First-principles data

DFT (LDA) predicts that a Ba dopant on a Sr site in SrCu4Sn2 in No. 140 (1 in 4) has a density of states N(E) averaged over approximately E_F ± 0.4 eV of 0.305 states/eV per atom. DFT-PBEsol predicts that Pd10Pb2BiSb in I4/mmm has a volume of 18 Å^3/atom. mBEEF gives a (100)-oriented In2GaPSb2 surface in No. 119 (4.4 Å film) a calculated minimum direct band gap of 0.981 eV. GAM predicts that a Sb dopant on a Si site (site 5 of 6) in Sn2Ge2Si3 in No. 1 (1 in 12) (remark: doubtful: it includes the strain energy of another functional's geometry) has a ΔE_sub of 0.7 eV.